[r2SCAN+rVV10] tetragonal LuIrFeB2 (space group I-4m2, tetragonal): formation enthalpy = -0.5 eV atom⁻¹